Calculated properties

Calculations on Gd_In in cubic In2Au (space group Fm-3m) (1 in 16) with PBEsol yield a spin polarisation near the Fermi level of -26.17 %, a net spin moment of the cell of 7.29 μB and a largest spin moment on one atom of 7.008 μB.

Calculations on neutral V_Ba (13-fold site) in orthorhombic SnBa3O (space group Imma) (30-atom cell, from the pure elements) with BLYP+D3 (remark: doubtful: it includes the strain energy of another functional's geometry) yield a formation energy of 1.8 eV.

With r2SCAN+D3(BJ)-ATM, we obtain for neutral V_H in rhombohedral Ca2NH (dicalcium nitride hydride) (space group R-3m) (28-atom cell) a net spin moment of the cell of 1 μB and a largest spin moment on one atom of 0.019 μB.

Calculations on Ge_Pd in MoSi2-type PdTi2 (space group I4/mmm) (1 in 9) with PET-OMat-S (machine-learned potential) yield a substitution energy of 0.2 eV.

With r2SCAN, we obtain for neutral Ag_i in orthorhombic ordered AgSn0.5Si0.5Te2 (space group Fmm2) (32-atom cell) a calculated widest gap near the Fermi level of 0.696 eV and a calculated gap between filled and empty levels of 0.000 eV.

With SevenNet-l3i5 (machine-learned potential), we obtain for S_Se in cubic Bi2Ni3Se2 (space group I2_13) (1 in 8) a substitution energy of -0.6 eV.

Calculations on neutral V_P (next to 3 Al and 1 Ga) in triclinic Al2GaN2P (space group P1) (24-atom cell) with OFR2 yield a calculated gap between filled and empty levels of 0.000 eV.

Calculations on P substituting for Se (site 1 of 4) in TaMoS2Se2 (space group P3m1) (1 in 12) with vdW-DF-cx yield a density of states within about 0.4 eV of the Fermi level of 0.463 states/eV per atom.

Calculations on an orthorhombic RuSr2KO5(010) slab (space group Immm) (12.2 Å film) with r2SCAN (remark: not the ground state) yield a magnetic moment of 0.3 μB/atom.

Calculations on In_Bi in a sheet of BiPd5Se2 (1 in 4) with SevenNet-l3i5 (machine-learned potential) yield a substitution energy of -0.8 eV.

Calculations on neutral Ti_Pd (5-fold site) in tetragonal Pd3TiSr2As4 (space group P-4m2) (40-atom cell, from the pure elements) with r2SCAN yield a formation energy of 0.7 eV.

Calculations on Zr_W (site 3 of 3) in monoclinic AlW5Ta6 (space group C2/m) (1 in 10) with PBEsol yield a substitution energy of 0.8 eV.